Calculated properties

With r2SCAN meta-GGA, we obtain for Y₃Mg₃Ir₂Pd in P6̄2m a width of the hyperbolic region of 0.00 eV.
Calculations on Fe₅B₃ in I4/mcm with r2SCAN meta-GGA yield a width of the hyperbolic region of 0.00 eV.
With r2SCAN meta-GGA, we obtain for NbV2B4 in Immm a width of the hyperbolic region of 0.00 eV.
With r2SCAN meta-GGA, we obtain for tetragonal Ni₁₂P₅ a width of the hyperbolic region of 0.00 eV.
Calculations on Mo₅Ge₃C in P6₃/mcm with r2SCAN meta-GGA yield a width of the hyperbolic region of 0.00 eV.
With r2SCAN meta-GGA, we obtain for Co4Ir in I4/m a width of the hyperbolic region of 0.00 eV.
With r2SCAN meta-GGA, we obtain for Ni3RhAl4 in P4/mmm a width of the hyperbolic region of 0.00 eV.
Calculations on Pt₅AgSi in P4/mmm with r2SCAN meta-GGA yield a width of the hyperbolic region of 0.00 eV.